Simulation summary

crystal; space group; case; functional; remark; result; experimental value
ScTiCu4Ga2; P4/mmm, no. 123; -; MACE-MPA-0 (machine-learned potential); -; "elastic modulus C44 39.60 GPa; Poisson's ratio (Voigt–Reuss–Hill average) 0.376; polycrystalline longitudinal sound velocity 4.473 km s⁻¹; shear sound speed (polycrystalline) 1.995 km s⁻¹; ΘD (elastic) 274.5 K"; -
C9H5N; P-1, no. 2; under 2 GPa pressure; B3LYP; -; calculated E_gap 4.15 eV; -
Co3Pt2Al3; R-3m; on the lattice of Co3Pt2Ni3; HSE06 hybrid DFT; -; magnetic moment 0.76 Bohr magnetons per atom; -
Mg2MoInO6; R3, no. 146; +1% biaxial strain parallel to (0001); DFT (PBEsol); -; volume 11.2 A^3/atom; -
body-centered cubic V; -; +0.75% [111] uniaxial strain; DFT (PBEsol); -; calculated E_gap 0.00 eV; unstrained V (Im-3m): band gap 0 eV (a metal, no gap)
Cd2AuGaSe4; I-42m, no. 121; -; HSE06 hybrid DFT; -; calculated E_gap 0.79 eV; -
ZnCd5S2Te4; P3m1, no. 156; -; DFT (PBEsol); -; formation energy per atom -0.43 eV per atom; -
Mo3Co3Pt; R3m, no. 160; under 8 GPa pressure; MACE-MPA-0 (machine-learned potential); -; volume 13.3 A^3/atom; -
Co4CuIn; F-43m; spins tetrahedral; DFT-LDA; doubtful: the result may owe much to the strain of another method's geometry; E − E(parallel-spin start) 100.5 meV per Co atom; -
BeCd2SSe2; Imm2, no. 44; -; DFT (PBEsol); -; volume 22.9 A^3/atom; -
GdAgOSe; P4/nmm; +4.5% biaxial strain in the (001) plane; r2SCAN meta-GGA; -; "max. atomic spin moment ms 6.754 μB; E_strain 33.29 meV per atom; avg. in-plane stress (+ = tension) 5.914 GPa"; -
C10H8N6; P21; at 1 GPa; HSE06+D3; -; calculated minimum direct band gap 4.950 eV; -
TiNbCo2Cu; Cmmm, no. 65; -; HSE06 hybrid DFT; doubtful: it includes the strain energy of another functional's geometry; total-energy difference E − E(ordered Pmc21) 8.137 meV per atom; -
Ta3Pd2PtIn3; P-62m, no. 189; -; r2SCAN+rVV10; -; DOS near EF (about ±0.2 eV) 0.614 states/eV per atom; -
TaWAl6; C2/m, no. 12; -; DFT (PBEsol); -; formation energy per atom -0.21 eV per atom; -
orthorhombic tridymite (SiO2); C222_1, no. 20; +1% [100] uniaxial strain; r2SCAN meta-GGA; -; electron band mass 0.56 m₀; SiO2 (amorphous): electron mass 0.5 m_e (film, tunnelling effective mass, thermally grown thin oxide, Fowler-Nordheim tunnelling)
alpha-HgS; -; +0.75% biaxial strain parallel to (11-20); DFT-LDA; -; "E_strain 0.761 meV per atom; avg. in-plane stress (+ = tension) 0.752 GPa"; -
rutile SnO2; P4_2/mnm, no. 136; -; HSE06 hybrid DFT; -; calculated E_gap 2.79 eV; band gap 3.5 eV (rutile)
FeGa; Pm-3m, no. 221; -; r2SCAN meta-GGA; -; formation energy per atom 0.09 eV per atom; -
Sr2PtNi3; R-3m, no. 166; -; WC; -; DOS near EF (about ±0.2 eV) 0.857 states/eV per atom; -
skippenite (Bi2Se2Te); -; -; HSEsol; -; "strong-absorption edge at α = 10 × 10⁴ cm⁻¹ 1.709 eV; optical reflectivity at a wavelength of 589 nm 55.62 %; index of refraction at 589 nm 6.157; k (589 nm) 2.068; index of refraction at 193 nm 0.866; k (193 nm) 1.481"; -
NbCo2; P6_3/mmc, no. 194; +0.8% biaxial strain parallel to (0001); DFT (PBEsol); -; magnetic moment 0.30 Bohr magnetons per atom; -
FeCoAl2; P4/mmm, no. 123; -; r2SCAN meta-GGA; doubtful; formation energy per atom -0.36 eV per atom; -
TiTaCr4; F-43m, no. 216; -; DFT (PBEsol); -; DOS near EF (about ±0.2 eV) 0.636 states/eV per atom; -